First-principles data

crystal	space group	case	theory	remark	result
K₂ZrPoO₆	P4/mmm	P4/mmm chemical order, 33% hetero-pairs	r²SCAN	-	atomic volume 14 A^3/atom
Sc2Zn2SiGe	P-6m2	-	PET-OMat-S (machine-learned potential)	-	stiffness matrix element C44 69.98 GPa; Poisson's ratio νH in the Hill approximation 0.258; longitudinal wave velocity of the polycrystalline aggregate 5.408 km/s; polycrystalline transverse sound velocity 3.091 km/s; Debye temperature from elastic constants 396.7 K
YCr₂AlO₆ (yttrium chromium aluminum oxide)	R3	R3 chemical order, 50% hetero-pairs	HSEsol	not the ground state	total magnetic moment per atom 0.6 μB per atom
PbSnZnSe₃ (lead tin zinc selenide)	P2₁/m	-	SevenNet-0 (machine-learned potential)	-	Voigt–Reuss–Hill shear modulus 7.11 GPa; aggregate Young's modulus Y (VRH) 19.19 GPa; Poisson's ratio νH in the Hill approximation 0.350; longitudinal wave velocity of the polycrystalline aggregate 2.288 km/s; polycrystalline transverse sound velocity 1.101 km/s; Debye temperature from elastic constants 119.1 K
NaLuTe₂ (sodium lutetium telluride)	R3̄m	-	PET-OMAD-S+D3(BJ) (machine-learned potential)	-	bulk modulus 36 GPa
HP1-SiS₂	P2₁/c	-1.2% uniaxial deformation along [001]	GLLB-SC	-	orientationally averaged effective hole mass (harmonic average) 1.642 m₀
Ca₂FeTaO₆ (calcium iron tantalum oxide)	P4/mmm	-	GGA-PBEsol	-	total magnetic moment per atom 0.3 μB per atom
VNb₂CN₂	P3̄m1	-	r²SCAN	doubtful: a missing or small moment may come from starting with too little spin, or none	ΔEf -1.0 eV/atom
Mn₃Cu₃Se₈ (manganese copper selenide)	R3̄m	120° spin structure	HSE	-	total magnetic moment per atom 0.0 μB per atom
Ge₅Si₁₀C	P3m1	-	GGA-PBEsol	-	N(E) within ~0.4 eV of EF 0.087 states/eV per atom
CoCu	Amm2	-	MEAM (force field)	-	bulk modulus 178 GPa
Pb₄CdS₅ (lead cadmium sulfide)	R3̄m	-	HSE	-	calculated Eg^dir 1.081 eV